Computed values

crystal, symmetry, case, expt., method, remark, result
chalcopyrite copper gallium disulfide, I-42d, "(110) biaxial strain, ε = -3.6%", "unstrained CuGaS2 (chalcopyrite, I-42d): band gap 2.4 eV (direct)", GGA-PBEsol, -, computed band gap 0.98 eV
orthorhombic Ca3NP2Y, Immm, fixed Ca3LaNP2 cell, -, GGA-PBEsol, -, hole mass (harmonic mean over directions) 0.229 m_e
hexagonal MoTe6W2, P-6m2, -, -, r2SCAN+rVV10, -, volume 26.7 Å³/atom
cubic Cu7Nb, Fm-3m, -, -, OFR2, "doubtful: a missing or small moment may come from starting with too little spin, or none", net magnetic moment 0.00 μB/atom
orthorhombic FMnN, Pmn2_1, at 4 GPa, -, HSE, -, computed smallest direct gap 1.316 eV; largest spin moment on one atom 2.812 μB
A15 V3Au, Pm-3n, +1.5% biaxial strain in the (111) plane, -, optB88-vdW, -, density of states within about 0.2 eV of the Fermi level 1.776 states/eV per atom
Pt3HgIn2, P4/mmm, +4.5% biaxial strain in the (001) plane, -, HSE, -, computed band gap 0.00 eV
BaMnSb, P4/nmm, -, -, SevenNet-0 (machine-learned potential), not the ground state, lowest optical phonon at the zone centre (negative if imaginary) 42.85 cm⁻¹
B2 AlIr, Pm-3m, -, -, GGA-PBEsol, -, density of states within about 0.2 eV of the Fermi level 0.313 states/eV per atom
orthorhombic AlGdPd, Pnma, -, -, PBEsol+DMFT, -, largest lasting moment of a d shell in the paramagnet 0.009 μB; largest instantaneous moment of a d shell 0.766 μB; mass enhancement of the quasiparticles 1.004
tetragonal CoMoNb2, P4/mmm, -, -, GGA-PBEsol, -, volume 15.1 Å³/atom
monoclinic Co2Li2O6Te, C2/m, -, -, r²SCAN, -, net magnetic moment 0.55 μB/atom